Calculated properties

r2SCAN gives PaRuPH [P4/nmm] an Im ε_inter at ħω = 3 eV of 23 and an Im ε_inter at ħω = 5 eV of 10.
r2SCAN gives SrCu2Sb2 [I4/mmm] a Sr-site Vzz of 0.31 ×10²¹ V/m², an asymmetry parameter of the electric field gradient at Sr of 0.00, a magnitude of CQ(Sr) of 2.32 MHz, a position of the highest-frequency peak in the strontium NQR spectrum of 0.387 MHz, a Cu-site Vzz of -0.57 ×10²¹ V/m² and an asymmetry parameter of the electric field gradient at Cu of 0.00.